Task: estimate the PBE0-D3(BJ)/SMD//B3LYP-D4 result for the aqueous oxidation of the Si-Si bond of SiH(SiH3)F-SiH3 (a cluster model of silicon) by HO2⁻ (3 further explicit waters, etchant at 1 mol/L, multistep oxidation) (remark: this method missed its lab check).
Answer: free energy of the pre-reaction complex with respect to the isolated reactants at 25 °C 15.6 kJ mol⁻¹, ΔG(INT1, adduct) at 25 °C relative to separated reactants 17.4 kJ mol⁻¹, Gibbs energy of the second transition state relative to the separated reactants (Si-O forms and Si-O breaks, 25 °C) 22.1 kJ/mol, Gibbs energy of the second intermediate relative to the separated reactants (with the bond whole, 25 °C) 2.9 kJ/mol, Gibbs energy of the third transition state relative to the separated reactants (Si-O forms and Si-O breaks, 25 °C) 24.4 kJ/mol and ΔG(INT3, adduct) vs. separated reactants at 25 °C -28.4 kJ mol⁻¹

Task: estimate the LC-ωPBE-D3(BJ)/SMD//B3LYP-D4 result for the splitting of the silicon–hydrogen bond of Si(GeH$_3$)(SiH$_3$)(OH)–H (a cluster mimicking SiGe) by HF dissolved in water (3 further explicit waters, etchant at 1 mol/L, associative path) (remark: this method missed its lab check).
Answer: free energy of the pre-reaction complex with respect to the isolated reactants at 25 °C 20.9 kJ mol⁻¹, ΔG‡(TS1) relative to separated reactants (Si–F formation + 2 H transfers, 25 °C) 58.3 kJ mol⁻¹, ΔG(INT) vs. separated reactants (adduct, 25 °C) 57.2 kJ mol⁻¹, Gibbs energy change from the separated reactants to transition state 2 (Si–H bond scission accompanied by hydrogen transfer) at 25 °C 70.5 kJ mol⁻¹ and free energy of the product complex with respect to the isolated reactants at 25 °C -65.2 kJ mol⁻¹

Task: estimate the PBE0-D3(BJ)/SMD//B3LYP-D4 result for the aqueous reaction in which water splits the Si-N bond of SiH(NH$_2$)$_2$-NHSiH$_3$ (a molecular model of polysilazane or H-rich nitride) (3 further explicit waters, in pure water, associative path) (remark: this method missed its lab check).
Answer: free energy of the pre-reaction complex with respect to the isolated reactants at 25 °C 5.8 kJ mol⁻¹, ΔG of TS1 for Si-O bond formation at 25 °C with respect to the separate reactants 67.4 kJ mol⁻¹, ΔG(INT1, adduct) at 25 °C relative to separated reactants -16.5 kJ mol⁻¹, ΔG(separated reactants → TS2) at 25 °C (H transfer) 13.4 kJ mol⁻¹, relative Gibbs energy of the adduct INT2 (25 °C, separated reactants as zero) 16.5 kJ mol⁻¹ and ΔG(INT3, adduct) vs. separated reactants at 25 °C 3.8 kJ mol⁻¹

Q: What does ωB97M-V/C-PCM//B3LYP-D4 give for aqueous-phase scission of the germanium–oxygen bond in GeF$_3$-OGe(OH)$_3$ (a molecular model for GeO$_2$) by HCl (3 further explicit waters, etchant at 1 mol/L, its parts already together, associative path) (remark: this method missed its lab check)?
A: The free energy of the pre-reaction complex with respect to the isolated reactants at 25 °C is 13.4 kJ mol⁻¹, the ΔG(INT1, adduct) at 25 °C relative to separated reactants is 2.2 kJ mol⁻¹, the relative free energy of TS2 at 25 °C (Ge-Cl bond formation, separated reactants taken as zero) is -2.4 kJ mol⁻¹, the relative Gibbs energy of the adduct INT2 (25 °C, separated reactants as zero) is -30.4 kJ mol⁻¹, the ΔG(INT3, adduct) vs. separated reactants at 25 °C is -40.7 kJ mol⁻¹ and the G$_{rel}$ of the 4th TS (H transfer, 25 °C, zero at separated reactants) is -20.0 kJ mol⁻¹.

Task: estimate the ωB97M-V/SMD//B3LYP-D4 result for the aqueous cleavage of the Si-N bond of Si(NHSiH3)2(NH2)-NH2 (a cluster model of silicon nitride) by F⁻ (3 further explicit waters, etchant at 1 mol/L, associative path) (remark: this method missed its lab check).
Answer: free energy of the pre-reaction complex with respect to the isolated reactants at 25 °C 26.3 kJ mol⁻¹, ΔG of TS1 for Si-F bond formation at 25 °C with respect to the separate reactants 53.8 kJ mol⁻¹, ΔG(INT1, adduct) at 25 °C relative to separated reactants 43.6 kJ mol⁻¹, relative Gibbs energy of the adduct INT2 (25 °C, separated reactants as zero) 33.2 kJ mol⁻¹, free energy at 25 °C of the third activated complex (cleavage of the Si-N bond) with the separated reactants taken as zero 58.9 kJ mol⁻¹ and free energy of the product complex with respect to the isolated reactants at 25 °C -3.4 kJ mol⁻¹

Task: estimate the ωB97M-V/C-PCM//B3LYP-D4 result for the aqueous cleavage of the Si-O bond of SiH2(OSiH3)-OSiH3 (a cluster model of hydrogen silsesquioxane) by OH⁻ (3 further explicit waters, etchant at 1 mol/L, associative path) (remark: this method missed its lab check).
Answer: free energy of the pre-reaction complex with respect to the isolated reactants at 25 °C 44.2 kJ mol⁻¹, activation free energy ΔG‡ from the isolated reactants to TS1 at 25 °C (H transfer with formation of the Si-O bond) 35.3 kJ mol⁻¹, ΔG(INT) vs. separated reactants (adduct, 25 °C) -6.0 kJ mol⁻¹, ΔG(isolated reactants → transition state 2) for cleavage of the Si–O bond at 25 °C 12.3 kJ mol⁻¹ and free energy of the product complex with respect to the isolated reactants at 25 °C -7.9 kJ mol⁻¹

Task: estimate the ωB97M-V/C-PCM//B3LYP-D4 result for the aqueous cleavage of the Si-Si bond of SiH(OH)-SiH2 in the ring SiH(OH)(SiH2)3 (a cluster model of amorphous silicon) by OH⁻ (3 further explicit waters, etchant at 1 mol/L, associative path) (remark: this method missed its lab check).
Answer: free energy of the pre-reaction complex with respect to the isolated reactants at 25 °C -21.0 kJ mol⁻¹, ΔG of TS1 for Si-O bond formation at 25 °C with respect to the separate reactants 24.9 kJ mol⁻¹, ΔG(INT1, adduct) at 25 °C relative to separated reactants -15.3 kJ mol⁻¹, relative Gibbs energy of TS2 (Si-Si cleavage, 25 °C, separated reactants = 0) -12.2 kJ mol⁻¹, ΔG(separated reactants → Int2) at 25 °C, with the bond cleaved and a new substituent on the central atom -72.1 kJ mol⁻¹ and ΔG(TS3, 2 H transfers) vs. separated reactants at 25 °C -53.6 kJ mol⁻¹

Task: estimate the r²SCAN-D4/SMD//B3LYP-D4 result for the aqueous cleavage of the Si-N bond of SiCl(OH)2-NHSiH3 (a cluster model of nitride with leftover Cl) by HF with H3O⁺ (3 further explicit waters, etchant at 1 mol/L, its parts already together, associative path) (remark: this method missed its lab check).
Answer: free energy of the pre-reaction complex with respect to the isolated reactants at 25 °C 22.4 kJ mol⁻¹, ΔG of TS1 for Si-F bond formation at 25 °C with respect to the separate reactants 45.8 kJ mol⁻¹, ΔG(INT) vs. separated reactants (adduct, 25 °C) -24.6 kJ mol⁻¹, ΔG(isolated reactants → transition state 2) for cleavage of the Si–N bond at 25 °C 4.9 kJ mol⁻¹ and free energy of the product complex with respect to the isolated reactants at 25 °C -60.2 kJ mol⁻¹

Q: What does ωB97M-V/C-PCM//B3LYP-D4 give for the aqueous oxidation of the Ge-Ge bond of GeH2(GeH3)-GeH3 (a cluster model of germanium) by H2O2 with F⁻ (3 further explicit waters, etchant at 1 mol/L, its parts already together, one-step oxidation) (remark: this method missed its lab check)?
A: The free energy of the pre-reaction complex with respect to the isolated reactants at 25 °C is 38.3 kJ mol⁻¹ and the free energy of the product complex with respect to the isolated reactants at 25 °C is -298.4 kJ mol⁻¹.

Task: estimate the PBE0-D3(BJ)/SMD//B3LYP-D4 result for the oxidative attack of Cl$_2$ on the Si–Si bond of SiH(SiH$_3$)$_2$–SiH$_3$ (a cluster representing silicon) in water (3 further explicit waters, etchant at 1 mol/L, one-step oxidation) (remark: this method missed its lab check).
Answer: free energy of the pre-reaction complex with respect to the isolated reactants at 25 °C 29.6 kJ mol⁻¹, Gibbs energy of the transition state relative to the separated reactants (Si-Cl forms, Si-O forms, Si-Si breaks, Cl-Cl breaks and H transfer, 25 °C) 77.7 kJ/mol and free energy of the product complex with respect to the isolated reactants at 25 °C -330.6 kJ mol⁻¹

Q: What does ωB97M-V/SMD//B3LYP-D4 give for the aqueous oxidation of the Si-Si bond of Si(SiH3)(OH)2-SiH3 (a cluster model of silicon) by H2O2 with H3O⁺ (3 further explicit waters, etchant at 1 mol/L, its parts already together, multistep oxidation) (remark: this method missed its lab check)?
A: The free energy of the pre-reaction complex with respect to the isolated reactants at 25 °C is 8.1 kJ mol⁻¹, the ΔG(INT) vs. separated reactants (adduct, 25 °C) is 51.4 kJ mol⁻¹, the G$_{rel}$ of TS2 (Si–O formation, Si–Si and O–O scission, 3 × H transfer, 25 °C, zero at isolated reactants) is 90.6 kJ mol⁻¹ and the free energy of the product complex with respect to the isolated reactants at 25 °C is -539.1 kJ mol⁻¹.

Task: estimate the ωB97M-V/C-PCM//B3LYP-D4 result for the aqueous cleavage of the Ge-O bond of Ge(OH)2F-OGe(OH)3 (a cluster model of GeO2) by OH⁻ (3 further explicit waters, etchant at 1 mol/L, associative path) (remark: this method missed its lab check).
Answer: free energy of the pre-reaction complex with respect to the isolated reactants at 25 °C -42.0 kJ mol⁻¹, activation free energy ΔG‡ from the isolated reactants to TS1 at 25 °C (H transfer with formation of the Ge-O bond) -26.9 kJ mol⁻¹, ΔG(INT) vs. separated reactants (adduct, 25 °C) -88.5 kJ mol⁻¹, ΔG(isolated reactants → transition state 2) for cleavage of the Ge–O bond at 25 °C -27.9 kJ mol⁻¹ and free energy of the product complex with respect to the isolated reactants at 25 °C -72.6 kJ mol⁻¹

Q: What does ωB97M-V/C-PCM//B3LYP-D4 give for aqueous-phase scission of the gallium–phosphorus bond in GaCl$_2$(H$_2$O)-PH$_2$ (a molecular model for GaP) by HF (3 further explicit waters, etchant at 1 mol/L, a path on which the metal first binds the new group) (remark: this method missed its lab check; includes the metal's uptake of water; the metal may hold too few waters)?
A: The free energy of the pre-reaction complex with respect to the isolated reactants at 25 °C is 6.1 kJ mol⁻¹, the activation free energy ΔG‡ from the isolated reactants to TS1 at 25 °C (H transfer with formation of the Ga-F bond) is 21.2 kJ mol⁻¹, the G(first intermediate) − G(separated reactants) at 25 °C (intermediate with the bond intact and a new non-water group on the metal) is 2.8 kJ mol⁻¹, the ΔG(separated reactants → TS2) at 25 °C (H transfer) is 39.7 kJ mol⁻¹, the ΔG of the second intermediate vs. separated reactants (bond intact, new ligand other than H2O on the metal, 25 °C) is -15.5 kJ mol⁻¹ and the free energy of the product complex with respect to the isolated reactants at 25 °C is -23.4 kJ mol⁻¹.

Q: What does r²SCAN-D4/SMD//B3LYP-D4 give for the Si-C bond-breaking step in wet etching of low-k SiCOH (modeled by the Si(CH$_3$)$_3$-CH$_3$ cluster) by aqueous OH⁻ (3 further explicit waters, etchant at 1 mol/L, direct path with no adduct) (remark: this method missed its lab check)?
A: The free energy of the pre-reaction complex with respect to the isolated reactants at 25 °C is 27.0 kJ mol⁻¹, the Gibbs energy of the transition state relative to the separated reactants (Si-O forms, Si-C breaks and 2 H transfers, 25 °C) is 172.6 kJ/mol and the free energy of the product complex with respect to the isolated reactants at 25 °C is -83.5 kJ mol⁻¹.

Q: What does r²SCAN-D4/SMD//B3LYP-D4 give for aqueous-phase scission of the aluminum–nitrogen bond in Al(OH)$_2$(H$_2$O)-NHAl(OH)$_2$(H$_2$O) (a molecular model for AlN) by HF (3 further explicit waters, etchant at 1 mol/L, a path on which the metal first binds the new group) (remark: this method missed its lab check; includes the metal's uptake of water; the metal may hold too few waters; forms with a further bridge, which can be much lower, were left out)?
A: The free energy of the pre-reaction complex with respect to the isolated reactants at 25 °C is -20.0 kJ mol⁻¹, the activation free energy ΔG‡ from the isolated reactants to TS1 at 25 °C (H transfer with formation of the Al-F bond) is 1.1 kJ mol⁻¹, the ΔG(INT) relative to isolated reactants (bond unbroken, new metal-bound group other than H₂O, T = 25 °C) is -50.6 kJ mol⁻¹, the ΔG(isolated reactants → transition state 2) for cleavage of the Al–N bond at 25 °C is -2.7 kJ mol⁻¹ and the free energy of the product complex with respect to the isolated reactants at 25 °C is -85.6 kJ mol⁻¹.

Q: What does ωB97M-V/SMD//B3LYP-D4 give for the aqueous cleavage of the Si-C bond of SiF3-CH3 (a cluster model of a low-k organosilicate) by OH⁻ (1 further explicit water, etchant at 1 mol/L, associative path) (remark: this method missed its lab check; with so few waters the separated reactants lie too high, so the etchant seems too reactive)?
A: The free energy of the pre-reaction complex with respect to the isolated reactants at 25 °C is 28.9 kJ mol⁻¹, the activation free energy ΔG‡ from the isolated reactants to TS1 at 25 °C (H transfer with formation of the Si-O bond) is 31.6 kJ mol⁻¹, the ΔG(INT) vs. separated reactants (adduct, 25 °C) is -74.1 kJ mol⁻¹, the Gibbs energy of the second transition state relative to the separated reactants (Si-O forms, Si-C breaks and H transfer, 25 °C) is 70.1 kJ/mol and the free energy of the product complex with respect to the isolated reactants at 25 °C is -178.0 kJ mol⁻¹.

Q: What does ωB97M-V/SMD//B3LYP-D4 give for aqueous-phase scission of the silicon–germanium bond in SiHF$_2$-GeH$_3$ (a molecular model for SiGe) by HF (3 further explicit waters, etchant at 1 mol/L, associative path) (remark: this method missed its lab check)?
A: The free energy of the pre-reaction complex with respect to the isolated reactants at 25 °C is 28.6 kJ mol⁻¹, the ΔG(INT1, adduct) at 25 °C relative to separated reactants is 16.0 kJ mol⁻¹, the ΔG(isolated reactants → transition state 2) for cleavage of the Si–Ge bond at 25 °C is 64.1 kJ mol⁻¹, the ΔG(separated reactants → Int2) at 25 °C, with the bond cleaved and a new substituent on the central atom is 45.2 kJ mol⁻¹, the ΔG(TS3, 2 H transfers) vs. separated reactants at 25 °C is 53.4 kJ mol⁻¹ and the free energy of the product complex with respect to the isolated reactants at 25 °C is -83.6 kJ mol⁻¹.

Task: estimate the LC-ωPBE-D3(BJ)/SMD//B3LYP-D4 result for the HF-assisted hydrolysis of the Si–Si bond in the silicon cluster model Si(SiH$_3$)F$_2$-SiH$_3$ in aqueous solution (3 further explicit waters, etchant at 1 mol/L, associative path) (remark: this method missed its lab check).
Answer: free energy of the pre-reaction complex with respect to the isolated reactants at 25 °C 32.8 kJ mol⁻¹, activation free energy ΔG‡ from the isolated reactants to TS1 at 25 °C (H transfer with formation of the Si-O bond) 55.2 kJ mol⁻¹, ΔG(INT1, adduct) at 25 °C relative to separated reactants 40.9 kJ mol⁻¹, relative Gibbs energy of TS2 (Si-Si cleavage, 25 °C, separated reactants = 0) 109.9 kJ mol⁻¹, ΔG(separated reactants → Int2) at 25 °C, with the bond cleaved and a new substituent on the central atom 93.2 kJ mol⁻¹ and ΔG(TS3, 4 H transfers) vs. separated reactants at 25 °C 94.4 kJ mol⁻¹

Task: estimate the ωB97M-V/SMD//B3LYP-D4 result for the cleavage of the Si–N bond of the silicon nitride cluster model Si(NH$_2$)$_3$-NH$_2$ by H$_3$PO$_4$ in aqueous solution (3 further explicit waters, etchant at 1 mol/L, associative path) (remark: this method missed its lab check).
Answer: free energy of the pre-reaction complex with respect to the isolated reactants at 25 °C -12.1 kJ mol⁻¹, activation free energy ΔG‡ from the isolated reactants to TS1 at 25 °C (H transfer with formation of the Si-O bond) 2.7 kJ mol⁻¹, ΔG(INT1, adduct) at 25 °C relative to separated reactants -82.9 kJ mol⁻¹, relative Gibbs energy of the adduct INT2 (25 °C, separated reactants as zero) -82.3 kJ mol⁻¹, Gibbs free energy of TS2 (2 H transfers) relative to the separated reactants at 25 °C -48.3 kJ mol⁻¹ and ΔG(INT3, adduct) vs. separated reactants at 25 °C -62.7 kJ mol⁻¹

Task: estimate the PBE0-D3(BJ)/SMD//B3LYP-D4 result for the aqueous oxidation of the Si-Si bond of SiH(OSiH3)(SiH3)-SiH3 (a cluster model of silicon's native oxide) by HO2⁻ (3 further explicit waters, etchant at 1 mol/L, multistep oxidation) (remark: this method missed its lab check).
Answer: free energy of the pre-reaction complex with respect to the isolated reactants at 25 °C 23.6 kJ mol⁻¹, ΔG of TS1 for Si-O bond formation at 25 °C with respect to the separate reactants 34.0 kJ mol⁻¹, ΔG(INT) vs. separated reactants (adduct, 25 °C) 2.7 kJ mol⁻¹, ΔG(TS2) vs. separated reactants (Si–O formation, Si–Si and O–O scission, H transfer, 25 °C) 9.5 kJ mol⁻¹ and free energy of the product complex with respect to the isolated reactants at 25 °C -509.6 kJ mol⁻¹

Task: estimate the PBE0-D3(BJ)/SMD//B3LYP-D4 result for Si–N bond cleavage by HF together with H$_3$O⁺ in the silicon nitride cluster model SiF$_3$-N(SiH$_3$)$_2$ in aqueous solution (3 further explicit waters, etchant at 1 mol/L, its parts already together, associative path) (remark: this method missed its lab check).
Answer: free energy of the pre-reaction complex with respect to the isolated reactants at 25 °C 37.2 kJ mol⁻¹, activation free energy ΔG‡ from the isolated reactants to TS1 at 25 °C (H transfer with formation of the Si-F bond) 53.9 kJ mol⁻¹, ΔG(INT1, adduct) at 25 °C relative to separated reactants 39.2 kJ mol⁻¹, ΔG(separated reactants → TS2) at 25 °C (H transfer) 40.3 kJ mol⁻¹, relative Gibbs energy of the adduct INT2 (25 °C, separated reactants as zero) 7.3 kJ mol⁻¹ and free energy at 25 °C of the third activated complex (cleavage of the Si-N bond) with the separated reactants taken as zero 20.6 kJ mol⁻¹

Q: What does r²SCAN-D4/SMD//B3LYP-D4 give for the aqueous oxidation of the Si-Si bond of SiH-Si at a corner of a ten-atom cage cut from silicon and capped with H, as on a (111) face (a cluster model of silicon) by peracetic acid (3 further explicit waters, etchant at 1 mol/L, one-step oxidation) (remark: this method missed its lab check)?
A: The free energy of the pre-reaction complex with respect to the isolated reactants at 25 °C is 24.1 kJ mol⁻¹, the Gibbs energy of the transition state relative to the separated reactants (2 Si-O bonds form, Si-Si breaks, O-O breaks and H transfer, 25 °C) is 77.2 kJ/mol and the free energy of the product complex with respect to the isolated reactants at 25 °C is -425.0 kJ mol⁻¹.

Task: estimate the ωB97M-V/SMD//B3LYP-D4 result for low-k OSG Si-C hydrolysis (aqueous, ethylenediamine-assisted, cluster model Si(OH)$_3$-CH$_3$) (3 further explicit waters, etchant at 1 mol/L, associative path) (remark: this method missed its lab check).
Answer: free energy of the pre-reaction complex with respect to the isolated reactants at 25 °C 11.9 kJ mol⁻¹, activation free energy ΔG‡ from the isolated reactants to TS1 at 25 °C (H transfer with formation of the Si-O bond) 62.4 kJ mol⁻¹, ΔG(INT) vs. separated reactants (adduct, 25 °C) 56.2 kJ mol⁻¹, G(TS2) − ΣG(isolated reactants) for Si–C bond breaking with H transfer at 25 °C 153.5 kJ mol⁻¹ and free energy of the product complex with respect to the isolated reactants at 25 °C -86.3 kJ mol⁻¹

Task: estimate the LC-ωPBE-D3(BJ)/SMD//B3LYP-D4 result for aqueous-phase HF$_2$⁻-induced Zn–O cleavage of Zn(OH)(H$_2$O)$_2$–OGa(OH)$_2$(H$_2$O) (a cluster representing an oxide of In, Ga, Zn or Sn, such as IGZO or ITO) (3 further explicit waters, etchant at 1 mol/L, a path on which the metal first binds the new group) (remark: this method missed its lab check; includes the metal's uptake of water; the metal may hold too few waters; forms with a further bridge, which can be much lower, were left out).
Answer: free energy of the pre-reaction complex with respect to the isolated reactants at 25 °C -6.9 kJ mol⁻¹, ΔG of TS1 for Zn-F bond formation at 25 °C with respect to the separate reactants 7.0 kJ mol⁻¹, G(first intermediate) − G(separated reactants) at 25 °C (intermediate with the bond intact and a new non-water group on the metal) -14.8 kJ mol⁻¹, relative free energy of TS2 at 25 °C (Zn-F bond formation, separated reactants taken as zero) 3.7 kJ mol⁻¹, ΔG of the second intermediate vs. separated reactants (bond intact, new ligand other than H2O on the metal, 25 °C) -13.2 kJ mol⁻¹ and free energy at 25 °C of the third activated complex (cleavage of the Zn-O bond) with the separated reactants taken as zero 2.8 kJ mol⁻¹

Q: What does ωB97M-V/SMD//B3LYP-D4 give for Ga(OH)$_2$(H$_2$O)–AsH$_2$ + H2O (aqueous Ga–As cleavage, GaAs cluster model) (3 further explicit waters, in pure water, hydrolysis) (remark: this method missed its lab check; includes the metal's uptake of water; the metal may hold too few waters)?
A: The free energy of the pre-reaction complex with respect to the isolated reactants at 25 °C is 0.4 kJ mol⁻¹, the G$_{rel}$ of the first TS (H transfer) at 25 °C, referenced to the free reactants is 76.9 kJ mol⁻¹, the Gibbs free energy of the intermediate (bond intact, no new ligand other than water on the metal) relative to the separated reactants at 25 °C is 30.1 kJ mol⁻¹ and the free energy of the product complex with respect to the isolated reactants at 25 °C is 1.5 kJ mol⁻¹.

Q: What does PBE0-D3(BJ)/SMD//B3LYP-D4 give for the aqueous cleavage of the Si-O bond of Si(OH)2F-OSiH3 (a cluster model of SiO2) by acid hydrolysis with H3O⁺ (no further explicit waters, etchant at 1 mol/L, associative path) (remark: this method missed its lab check; with so few waters the separated reactants lie too high, so the etchant seems too reactive)?
A: The free energy of the pre-reaction complex with respect to the isolated reactants at 25 °C is -0.1 kJ mol⁻¹, the activation free energy ΔG‡ from the isolated reactants to TS1 at 25 °C (H transfer with formation of the Si-O bond) is 84.6 kJ mol⁻¹, the ΔG(INT) vs. separated reactants (adduct, 25 °C) is 55.4 kJ mol⁻¹, the ΔG(isolated reactants → transition state 2) for cleavage of the Si–O bond at 25 °C is 81.5 kJ mol⁻¹ and the free energy of the product complex with respect to the isolated reactants at 25 °C is 36.4 kJ mol⁻¹.

Task: estimate the ωB97M-V/C-PCM//B3LYP-D4 result for the wet-etch step in which aqueous OH⁻ breaks the Si-N bond of the SiCN cluster model Si(NH$_2$)$_3$-NHCH$_3$ (3 further explicit waters, etchant at 1 mol/L, associative path) (remark: this method missed its lab check).
Answer: free energy of the pre-reaction complex with respect to the isolated reactants at 25 °C 34.2 kJ mol⁻¹, ΔG of TS1 for Si-O bond formation at 25 °C with respect to the separate reactants 80.9 kJ mol⁻¹, ΔG(INT1, adduct) at 25 °C relative to separated reactants 50.8 kJ mol⁻¹, relative Gibbs energy of the adduct INT2 (25 °C, separated reactants as zero) 42.9 kJ mol⁻¹ and free energy of the product complex with respect to the isolated reactants at 25 °C -20.6 kJ mol⁻¹

Q: What does PBE0-D3(BJ)/SMD//B3LYP-D4 give for the cleavage of the Si–H bond in the SiGe cluster model Si(GeH$_3$)(SiH$_3$)$_2$-H by aqueous F⁻ (3 further explicit waters, etchant at 1 mol/L, associative path) (remark: this method missed its lab check)?
A: The free energy of the pre-reaction complex with respect to the isolated reactants at 25 °C is 35.7 kJ mol⁻¹, the ΔG of TS1 for Si-F bond formation at 25 °C with respect to the separate reactants is 65.2 kJ mol⁻¹, the ΔG(INT) vs. separated reactants (adduct, 25 °C) is 55.0 kJ mol⁻¹, the Gibbs energy change from the separated reactants to transition state 2 (Si–H bond scission accompanied by hydrogen transfer) at 25 °C is 124.8 kJ mol⁻¹ and the free energy of the product complex with respect to the isolated reactants at 25 °C is 8.3 kJ mol⁻¹.

Q: What does ωB97M-V/C-PCM//B3LYP-D4 give for the aqueous oxidation of the Si-Si bond of Si(GeH3)2(OH)-SiH3 (a cluster model of SiGe) by H2O2 (3 further explicit waters, etchant at 1 mol/L, multistep oxidation) (remark: this method missed its lab check)?
A: The free energy of the pre-reaction complex with respect to the isolated reactants at 25 °C is 31.3 kJ mol⁻¹, the ΔG(INT) vs. separated reactants (adduct, 25 °C) is 83.1 kJ mol⁻¹, the ΔG(TS2) vs. separated reactants (Si–O formation, Si–Si and O–O scission, H transfer, 25 °C) is 113.7 kJ mol⁻¹ and the free energy of the product complex with respect to the isolated reactants at 25 °C is -503.3 kJ mol⁻¹.

Q: What does LC-ωPBE-D3(BJ)/SMD//B3LYP-D4 give for the aqueous oxidation of the Si-As bond of SiH2(OH)-AsH2 (a cluster model of arsenic-doped silicon) by HO2⁻ (3 further explicit waters, etchant at 1 mol/L, multistep oxidation) (remark: this method missed its lab check)?
A: The free energy of the pre-reaction complex with respect to the isolated reactants at 25 °C is -12.3 kJ mol⁻¹, the ΔG of TS1 for Si-O bond formation at 25 °C with respect to the separate reactants is 26.6 kJ mol⁻¹, the ΔG(INT) vs. separated reactants (adduct, 25 °C) is 1.6 kJ mol⁻¹, the ΔG(TS2) vs. separated reactants (As–O forming, Si–As and O–O breaking, H transfer, 25 °C) is 46.7 kJ mol⁻¹ and the free energy of the product complex with respect to the isolated reactants at 25 °C is -377.0 kJ mol⁻¹.

Task: estimate the ωB97M-V/SMD//B3LYP-D4 result for the aqueous cleavage of the Si-O bond of SiF3-OGe(OH)3 (a cluster model of SiGe's oxide) by acid hydrolysis with H3O⁺ (3 further explicit waters, etchant at 1 mol/L, associative path) (remark: this method missed its lab check; probably too high, as the hydronium must stay beside the bond).
Answer: free energy of the pre-reaction complex with respect to the isolated reactants at 25 °C 35.7 kJ mol⁻¹, ΔG of TS1 for Si-O bond formation at 25 °C with respect to the separate reactants 51.4 kJ mol⁻¹, ΔG(INT1, adduct) at 25 °C relative to separated reactants 39.7 kJ mol⁻¹, ΔG(separated reactants → TS2) at 25 °C (H transfer) 54.9 kJ mol⁻¹, relative Gibbs energy of the adduct INT2 (25 °C, separated reactants as zero) 54.2 kJ mol⁻¹ and ΔG(INT3, adduct) vs. separated reactants at 25 °C 49.3 kJ mol⁻¹

Q: What does r²SCAN-D4/SMD//B3LYP-D4 give for the aqueous oxidation of the Si-Ge bond of SiH-Ge at a corner of a ten-atom cage cut from silicon and capped with H, as on a (111) face, with Si elsewhere (a cluster model of SiGe) by H2O2 (3 further explicit waters, etchant at 1 mol/L, multistep oxidation) (remark: this method missed its lab check)?
A: The free energy of the pre-reaction complex with respect to the isolated reactants at 25 °C is 28.9 kJ mol⁻¹, the ΔG(INT) vs. separated reactants (adduct, 25 °C) is 83.7 kJ mol⁻¹, the ΔG(TS2) vs. separated reactants (Ge–O forming, Si–Ge and O–O breaking, H transfer, 25 °C) is 90.7 kJ mol⁻¹ and the free energy of the product complex with respect to the isolated reactants at 25 °C is -366.9 kJ mol⁻¹.